Computed values

With r2SCAN meta-GGA, we obtain for RaCa2Y6O12 (P-6) a mean Bader basin volume V_Bader of Ra of 25.3 Å3, a mean Bader basin volume V_Bader of Ca of 12.4 Å3, a mean Bader basin volume V_Bader of Y of 12.4 Å3 and a mean Bader basin volume V_Bader of O of 15.3 Å3. With r²SCAN + spin-orbit coupling, we obtain for LaAlH6 (R-3m) a valence-band spin splitting of 0.00 meV, a valence-band spin-splitting constant of 0.00 eV Å, a conduction-band spin splitting of 0.00 meV and a conduction-band spin-splitting constant α of 0.00 eV Å. Calculations on Hf2TiN (Immm) with r2SCAN meta-GGA yield a ħω_p (intraband, unscreened) of 3.68 eV, a minimum unscreened plasma energy over polarizations of 2.93 eV, an energy of the lowest plasmon mode of 17.40 eV, a total solar absorptance of an opaque surface of 46 %, a visible light transmittance of a 10 nm film of 24 % and an energy width ΔE of the hyperbolic window of 0.11 eV. Calculations on Sr2Zn3Ga (Fmmm) with r2SCAN meta-GGA yield an imaginary part of the dielectric constant due to interband transitions at 3 eV of 4.6 and an imaginary part of the dielectric constant due to interband transitions at 5 eV of 3.6.